Calculated properties

crystal  symmetry  system  theory  remark  ΔHf [eV atom⁻¹]
trigonal Y5AsSe3Te3  P3m1, trigonal  -  PET-OMat-S (machine-learned potential)  doubtful: it includes the strain energy of another functional's geometry  -1.05
Pb3Si2C3  Pm  -  DFT-PBEsol  -  0.84
Hf2WC3  I4/mmm  -  AM05  doubtful: it includes the strain energy of another functional's geometry  -0.59
tetragonal ScYAlN3  I4mm, tetragonal  -  DFT (LDA)  doubtful: it includes the strain energy of another functional's geometry  -1.98
orthorhombic Fe3Co  Imm2, orthorhombic  -  WC  doubtful  0.09
orthorhombic Pb3Ga5  C222, orthorhombic  -  DFT-r2SCAN  -  0.13
tetragonal Cs3NbO8  I-42m, tetragonal  -  WC  doubtful: it includes the strain energy of another functional's geometry  -1.47
rock salt LuSe  -  -  PBE+D3  -  -1.61
tetragonal YZnTlC2  P-4m2, tetragonal  -  SevenNet-0 (machine-learned potential)  -  0.75
orthorhombic ordered W0.375Mo0.625N  Pmm2, orthorhombic  Pmm2 order with 44% unlike pairs  DFT (LDA)  -  -0.73
orthorhombic HfWN2  Ama2, orthorhombic  -  DFT-PBEsol  doubtful: it includes the strain energy of another functional's geometry  -1.12
trigonal CoFeNi  P3m1, trigonal  -  optB88-vdW  doubtful: it includes the strain energy of another functional's geometry  0.04
trigonal NbSiC2  P3m1, trigonal  -  optB86b-vdW  -  -0.04
TiBiFe2O6  R3  -  rSCAN  doubtful: it includes the strain energy of another functional's geometry  -1.98
tetragonal RbYTiO4  I4mm, tetragonal  -  MACE-MPA-0 (machine-learned potential)  -  -2.95
tetragonal Pb2SnNb3O9  P4/mmm, tetragonal  -  SevenNet-l3i5 (machine-learned potential)  -  -1.89